Simulation summary

crystal & case & theory & remark & transition level above valence band of 4H-SiC (+1/0) [eV] \\
\hline
a Si vacancy with added 3 H near the interface of SiO2 on 4H-SiC(11-20) & 2.3 Å into the 4H-SiC from interface 1 & TASK & one site in one model; one charge is only metastable; the same calculation in HSE06 missed its lab check & -0.87 \\